Calculated properties

Q: What does scalar-relativistic r²SCAN give for an isolated pair of neutral Ni and Lu atoms (lowest electronic state found)?
A: The HOMO energy at 0.3 Å is -5.14 eV, the HOMO energy at 0.35 Å is -6.12 eV, the HOMO energy at 0.4 Å is -5.43 eV, the HOMO energy at 0.45 Å is -5.75 eV, the HOMO energy at 0.5 Å is -4.89 eV and the HOMO energy at 0.6 Å is -3.92 eV.

Task: estimate the scalar-relativistic r²SCAN result for a single gas-phase pair of neutral Be and Ni atoms (putative electronic ground state).
Answer: HOMO energy at 0.1 Å -4.24 eV, HOMO energy at 0.125 Å -4.19 eV, HOMO energy at 0.15 Å -4.13 eV, HOMO energy at 0.2 Å -3.97 eV, HOMO energy at 0.25 Å -3.82 eV and HOMO energy at 0.3 Å -3.73 eV

Q: What does scalar-relativistic r²SCAN give for a single gas-phase pair of neutral He and Fe atoms (putative electronic ground state)?
A: The HOMO energy at 2 Å is -4.07 eV, the HOMO energy at 2.2 Å is -4.15 eV, the HOMO energy at 2.4 Å is -4.24 eV, the HOMO energy at 2.6 Å is -4.31 eV, the HOMO energy at 2.8 Å is -4.37 eV and the HOMO energy at 3 Å is -4.41 eV.

Task: estimate the scalar-relativistic r²SCAN result for a single gas-phase pair of neutral Si and Rh atoms (putative electronic ground state).
Answer: HOMO energy at 1.1 Å -3.36 eV, HOMO energy at 1.2 Å -3.54 eV, HOMO energy at 1.3 Å -3.76 eV, HOMO energy at 1.4 Å -3.97 eV, HOMO energy at 1.5 Å -4.12 eV and HOMO energy at 1.6 Å -4.24 eV